Calculated properties

r²SCAN+rVV10 run on Y2Hf4O5N4 [C2/m, #12] finished: magnetization M = 0.00 μ_B/atom
r²SCAN+U run on KMgCr2F9 [P3m1, #156] finished: magnetization M = 0.00 μ_B/atom
PBE run on Sr2AuSb [Fm-3m] finished: magnetization M = 0.00 μ_B/atom
r2SCAN run on KNaFe2AuO3 [C2, #5] finished: magnetization M = 0.10 μ_B/atom
PBE run on MoO2Cl2 [C2/m, #12] finished: magnetization M = 0.00 μ_B/atom
r2SCAN run on Gd4AsP2 [C2/c, #15] finished: magnetization M = 0.00 μ_B/atom
PBE run on TaRu3Si [Cmcm, #63] finished: magnetization M = 0.00 μ_B/atom
PBE run on Ni2Ga3 [P-3m1, #164] finished: magnetization M = 0.00 μ_B/atom
PBE run on CeIr2BeSi [P4/nmm, #129] finished: magnetization M = 0.14 μ_B/atom
r²SCAN+U run on Na2Co5O10 [P-1, #2] finished: magnetization M = 0.00 μ_B/atom
r2SCAN run on Hf3Fe2H8 [Cmmm] finished: magnetization M = 0.00 μ_B/atom
r²SCAN+rVV10 run on CsVF6 [Cmc2_1, #36] finished: magnetization M = 0.00 μ_B/atom